LC-ωPBE-D3(BJ)/SMD//B3LYP-D4 gives Si–Si bond cleavage in SiH2(OH)-Si(SiH3)(GeH3)2 (SiGe cluster model) by H2O in aqueous solution (3 further explicit waters, in pure water, a second alternative to the lowest path found, associative path) (remark: this method missed its lab check; the vibrations don't confirm a saddle) a Gibbs free energy barrier at 25 °C (largest rise from the reactants or any preceding minimum) of 98.7 kJ mol⁻¹.
HSE06-D3(BJ)//r²SCAN+rVV10 gives the reaction C4H9S* + H2 → BuSH + H* at a full inhibitor layer of butanethiol (bound by BuSH + OH* → C4H9S* + H2O; 2.7 per nm²) on a-TiO2 slab with 4.1 surface OH per nm² (simulation cell cross-section 1.46 nm²) (remark: r2SCAN+rVV10 missed its lab check on layers' densities and losses; one patch of a glass that a learned potential made) an activation energy Ea referenced to the adsorbed state of 0.93 eV, a transition-state energy relative to the separated reactants of 0.81 eV, a ΔE_rxn (separated reactants → adsorbed products) of 0.61 eV, an overall reaction energy, separated reactants to separated products of 1.81 eV and a by-product desorption energy of 1.21 eV.
r²SCAN+rVV10 gives wurtzite GaN with Sc on 50% of the cation sites ((0001) film at +2% biaxial strain, one quasi-random Ga24Sc24N48 cell, single domain) a clamped-ion e33 of -0.59 C/m2, an internal-strain part of the piezoelectric stress constant e33 of 4.35 C/m2 and a clamped-ion component C33 of the elastic tensor of 304 GPa.
scalar-relativistic LDA gives a two-atom system of uncharged Sc and Sr in free space (lowest state found, referenced to the free atoms) (remark: not checked against measurements) an interatomic potential energy U(r) at r = 1.2 Å of 59.12 eV, an interatomic potential energy U(r) at r = 1.3 Å of 39.91 eV, an interatomic potential energy U(r) at r = 1.4 Å of 26.95 eV, an interatomic potential energy U(r) at r = 1.5 Å of 18.14 eV, an interatomic potential energy U(r) at r = 1.6 Å of 12.13 eV and an interatomic potential energy U(r) at r = 1.8 Å of 5.320 eV.
ωB97M-V/SMD//B3LYP-D4 predicts that the aqueous cleavage of the Si-N bond of Si(OH)2-NH in the ring Si(OH)2NH(SiH2NH)2 (a cluster model of silicon nitride) by HF with H3O⁺ (microsolvated by 3 additional H2O, c(preassociated etchant) = 1 mol/L, associative path) (remark: this method missed its lab check; ωB97M-V's Si-N barriers are far below those from measured etch rates) has a Gibbs free energy barrier at 25 °C (largest rise from the reactants or any preceding minimum) of 21.1 kJ mol⁻¹ and a log10 of the Eyring rate constant per bond (s⁻¹) at 25 °C and 1 M preassociated etchant of 9.1.
HSE06-D3(BJ)//r²SCAN+rVV10 gives the reaction ZrCl2* + 2 F* → Zr vacancy + ZrF2Cl2(g) at a top Zr atom (originally bonded to 6 F) on amorphous ZrF4 (1.39 nm² cell) (remark: not checked against measurements; a state may be metastable; one site of one small amorphous model) an E_des(etch product) of 2.40 eV.
transition-state theory with Eckart tunneling on r²SCAN-D4//ωB97X-D3(BJ) gives the gas-phase protolysis GeCl4 + CH3OH → GeCl3OCH3 + HCl (remark: the same calculation in ωB97M-V missed its lab check on rates) a base-10 logarithm of the limiting high-pressure rate constant k∞ in cm³ molecule⁻¹ s⁻¹ at 100 °C of -22.0, a base-10 logarithm of the limiting high-pressure rate constant k∞ in cm³ molecule⁻¹ s⁻¹ at 200 °C of -20.3, a base-10 logarithm of the limiting high-pressure rate constant k∞ in cm³ molecule⁻¹ s⁻¹ at 300 °C of -19.2 and a base-10 logarithm of the limiting high-pressure rate constant k∞ in cm³ molecule⁻¹ s⁻¹ at 400 °C of -18.3.
LAK on r²SCAN geometries gives an O atom (neighbours Ga at 1.93 Å (which has 4 O), Zn at 2.04 Å (4 O), In at 2.07 Å (5 O), In at 2.45 Å (3 O); 3.47 Å from the defect) at an O vacancy holding one H (charge -1; as H on metal; the missing O was bonded to 1 Ga and 2 Zn; nearest metals Ga at 1.8 Å, Zn at 2.1 Å, In at 2.5 Å, Zn at 3.0 Å and Zn at 3.4 Å) in InGaZnO4 in the amorphous state (remark: such values missed their lab check; a learned potential made the glass; metals trap two of the electrons, and in HSE06 such forms are almost never as stable as charge +1; includes a lasting rearrangement of the glass) a ¹⁷O quadrupolar coupling constant C_Q of -1.97 MHz and an asymmetry ηQ of the quadrupole coupling tensor of 0.69.